Formula, Symmetry, Case, Functional, E_surf [J/m²]
MgIn2GeN4, I-42m, (102) surface plane, r2SCAN, 1.73
CuNi3Te4, C2/m, "(11-2) surface plane, nonmagnetic calculation", r²SCAN+rVV10, 0.46